compound  space group  case  method  remark  result
ordered Ge0.5Si0.5O2  P3121, No. 152  -  DFT (r2SCAN)  -  c_v at 298 K 0.583 kJ/(kg K)
ordered W0.75Mo0.25  Fm-3m, No. 225  -  DFT (r2SCAN)  without LO-TO splitting  ω_max(Γ) 225 cm⁻¹
orthorhombic zinc silicon nitride  -  -  DFT (r2SCAN)  -  Zn RMS displacement per axis at 0 K 0.039 Å; Si RMS displacement per axis at 0 K 0.038 Å; N RMS displacement per axis at 0 K 0.048 Å
Pd5Fe3  Cmmm, No. 65  -  DFT (r2SCAN)  -  average on-site IFC (Fe) 94 N/m; average on-site IFC (Pd) 151 N/m
InCuF5  C2/c, No. 15  -  DFT (r2SCAN)  -  phonon free energy at 50 K 49 meV atom⁻¹; phonon free energy at 100 K 46 meV atom⁻¹; phonon free energy at 200 K 32 meV atom⁻¹; phonon free energy at 298 K 9 meV atom⁻¹; phonon free energy at 600 K -100 meV atom⁻¹; phonon free energy at 1000 K -302 meV atom⁻¹
Ga2CuAgO4  P-6m2, No. 187  at T = 300 K  DFT (r2SCAN)  -  cubic force at classical thermal amplitudes (% of harmonic) 16; four-phonon share of heat-carrying phonon scattering in per cent 8; wave-like tunneling share of κ_L in percent 1
technetium tetrachloride (TcCl4)  Pbca, No. 61  at T = 300 K  r2SCAN+rVV10  -  cubic force at classical thermal amplitudes (% of harmonic) 16; four-phonon share of heat-carrying phonon scattering in per cent 19; wave-like tunneling share of κ_L in percent 11
cesium telluride (Cs2Te)  Pnma, No. 62  negative charge carriers (e⁻)  HSE06 with spin–orbit coupling  -  Seebeck coefficient at 900 K and a carrier concentration of 1e+18 cm⁻³ -484 uV/K; Seebeck coefficient at 900 K and a carrier concentration of 1e+19 cm⁻³ -290 uV/K; Seebeck coefficient at 900 K and a carrier concentration of 1e+20 cm⁻³ -125 uV/K
Ga2Al2Sb2O9  Pbam  -  DFT (r2SCAN)  -  strongest IR peak position 490 cm⁻¹; I_IR of the strongest band 2310 km/mol; infrared intensity sum 12073 km/mol; wavenumber of the highest-lying longitudinal polar phonon 905 cm⁻¹
PrKSiSe4  P21, No. 4  -  r2SCAN+rVV10  -  root-mean-square displacement of potassium atoms along a at 298 K 0.182 Å; u_rms(K) along b at 298 K 0.191 Å; r.m.s. amplitude of thermal vibration of K along the c-axis at T = 298 K 0.134 Å; root-mean-square displacement of praseodymium atoms along a at 298 K 0.107 Å; u_rms(Pr) along b at 298 K 0.119 Å; r.m.s. amplitude of thermal vibration of Pr along the c-axis at T = 298 K 0.115 Å
PbK4O4  P-1, No. 2  hole transport  r2SCAN with spin–orbit coupling  The holes are so heavy that they may hop rather than move in bands, which the calculation assumes  Seebeck coefficient at 600 K and a carrier concentration of 1e+18 cm⁻³ 881 uV/K; Seebeck coefficient at 600 K and a carrier concentration of 1e+19 cm⁻³ 683 uV/K; Seebeck coefficient at 600 K and a carrier concentration of 1e+20 cm⁻³ 484 uV/K; Seebeck coefficient at 600 K and a carrier concentration of 1e+21 cm⁻³ 286 uV/K
CrAsTe  P213, No. 198  -  r2SCAN and PBEsol+U  signs depend on the cell's orientation  piezoelectric charge coefficient d14 1.1 pC/N
Ag2SiSe3  Cc, No. 9  -  r2SCAN with spin–orbit coupling  -  thermoelectric power of the undoped crystal along its lowest-resistivity direction at 900 K -786 uV/K; Seebeck coefficient S of the undoped material at 900 K along the axis of second-highest conductivity -763 uV/K; thermopower S at 900 K (undoped, direction of third-highest electrical conductivity) -508 uV/K
PdRuY2  P4/mmm, No. 123  -  DFT (r2SCAN)  -  electrical resistivity along the a axis at 300 K 20 μΩ·cm; resistivity ρ_c at T = 300 K 5.8 μΩ·cm
ZnCu2O4  R3m, No. 160  at T = 300 K  DFT (r2SCAN)  -  cubic force at classical thermal amplitudes (% of harmonic) 19; four-phonon share of heat-carrying phonon scattering in per cent 5; wave-like tunneling share of κ_L in percent 2
LuNbO4  P2/c  -  DFT (r2SCAN)  -  electron Fröhlich coupling constant 3.66; E_b (electron polaron) 273 meV; polaron-renormalized electron effective mass 6.3 m_0; Fröhlich α (holes) 3.28; E_bind of the hole polaron 244 meV; polaron mass for holes 4.6 m_0